HISS predicts that trigonal HfZrTa2Te8 (hafnium zirconium tantalum telluride) [P-3m1] has a mean density of states in a window of roughly ±0.4 eV centred on EF of 0.340 states/eV per atom. HSE predicts that a (110)-oriented surface of monoclinic BiGaSe3 (bismuth gallium selenide) [P21/m] (film thickness 13.9 Å) has a mean nearest-neighbour distance of 2.503 Å, a slab thickness between the outermost nuclei of 13.65 Å and a shortest nearest-neighbor distance of 2.301 Å.